Computed values

Within DD-PBE0 on HSE06 geometries, the Zr–H complex (Zr$_{Al}$–H$_{i}$) in α-Al$_{2}$O$_{3}$ [R$\bar{3}$c, #167] (charge +1, spin 1/2, about C1 symmetry, nucleus: Zr with 1 H at 1.93 Å and 6 O at 1.99 to 2.14 Å, part of the defect, 1.93 Å from the atom with the most spin) (remark: this charge is never the stable one; the isotropic part lacks core polarization) is found to have an anisotropic component (A∥ − A$_{iso}$)/2 of the ⁹¹Zr hyperfine tensor of -20.4 MHz.

The Al–W complex (Al$_{Zr}$–W$_{Hf}$) in ordered Hf$_{0.5}$Zr$_{0.5}$O$_{2}$ [Pc, #7] (polar orthorhombic phase, Hf and Zr in alternate (001) planes, charge -3, spin 1, about C1 symmetry, nucleus: Zr with 7 O at 2.04 to 2.29 Å, 3.44 Å from the atom with the most spin) was studied in HSE06 (remark: hardly checked against measurements for such a metal; the isotropic part lacks core polarization), where its anisotropic component (A∥ − A$_{iso}$)/2 of the ⁹¹Zr hyperfine tensor equals 0.42 MHz.

Within HSE06, the Ge–vacancy complex (Ge$_{Zr}$–V$_{O}$) in monoclinic ZrO$_{2}$ (charge +1, spin 1/2, on the O site with 3 Zr at a mean 2.09 Å, about C1 symmetry, nucleus: Zr with 7 O at 2.06 to 2.28 Å, 3.72 Å from the atom with the most spin) (remark: this charge is never the stable one; the isotropic part lacks core polarization) is found to have an anisotropic component (A∥ − A$_{iso}$)/2 of the ⁹¹Zr hyperfine tensor of -0.69 MHz.

Within r2SCAN on HSE06 geometries, the Si–Zr complex (Si$_{Al}$–Zr$_{Al}$) in wurtzite AlN [P6$_{3}$mc, #186] (charge +1, spin 1/2, about C1 symmetry, nucleus: Zr with 5 N at 2.03 to 2.73 Å, part of the defect and with the most spin) (remark: hardly checked against measurements for such a metal; the orbital term is left out, and may be large; the isotropic part lacks core polarization; in a test radical the isotropic part was over 25% off the all-electron value) is found to have an anisotropic component (A∥ − A$_{iso}$)/2 of the ⁹¹Zr hyperfine tensor of 15.4 MHz.

Within DD-PBE0 on HSE06 geometries, Ta on Hf's site next to Zr on Hf's site in HfO2 [Pca21] (charge -1, spin 1, about C1 symmetry, nucleus: Zr with 7 O at 2.06 to 2.32 Å, part of the defect, 3.34 Å from the atom with the most spin) (remark: hardly checked against measurements for such a metal; the electron may be partly the host's own; the isotropic part lacks core polarization) is found to have an anisotropic component (A∥ − A$_{iso}$)/2 of the ⁹¹Zr hyperfine tensor of -0.69 MHz.

Within DD-PBE0 on HSE06 geometries, P substituting for Si in zircon (ZrSiO$_{4}$) (charge -2, spin 1/2, about C1 symmetry, nucleus: Zr with 8 O at 2.10 to 2.34 Å, 3.1 Å from the atom with the most spin) (remark: this charge is never the stable one; the isotropic part lacks core polarization) is found to have an anisotropic component (A∥ − A$_{iso}$)/2 of the ⁹¹Zr hyperfine tensor of -1.20 MHz.

Within r2SCAN on HSE06 geometries, the Zr–vacancy complex (Zr$_{In}$–V$_{In}$) in bixbyite In$_{2}$O$_{3}$ (charge -1, spin 1/2, on the In site with 6 O at a mean 2.18 Å and the In site with 6 O at a mean 2.19 Å, about C1 symmetry, nucleus: Zr with 6 O at 1.97 to 2.26 Å, part of the defect, 5.37 Å from the atom with the most spin) (remark: this charge is never the stable one; the isotropic part lacks core polarization; in a test radical the isotropic part was over 25% off the all-electron value) is found to have an anisotropic component (A∥ − A$_{iso}$)/2 of the ⁹¹Zr hyperfine tensor of -0.04 MHz.

The Hf–Zr complex (Hf$_{Si}$–Zr$_{Si}$) in alpha-quartz SiO$_{2}$ (charge +1, spin 1/2, about C1 symmetry, nucleus: Zr with 6 O at 1.90 to 2.82 Å, part of the defect, 2.19 Å from the atom with the most spin) was studied in HSE06 (remark: the isotropic part lacks core polarization), where its anisotropic component (A∥ − A$_{iso}$)/2 of the ⁹¹Zr hyperfine tensor equals -0.26 MHz.